Calculated properties

Si2N2O in #36, complex formed by a F atom occupying an O lattice site and a P atom occupying a Si lattice site, q = 0, point group C1
functional: HSE06 at r2SCAN's lattice
length of the defect's F-Si bond: 1.582 Å

β-Si3N4(0001) with 6.0 F and 6.0 NH per nm², surface F atom (bonded to Si, and to Hf of the adsorbate; level with the adsorbate-free surface's top heavy atom) beside intact adsorbed Hf(OMe)4, coverage 0.67 per nm²
functional: r2SCAN+rVV10
remark: at best metastable, as a reacted form is lower
length of the F–Si bond: 1.62 Å
distance from surface F to the bonded Hf atom of the adsorbate: 2.38 Å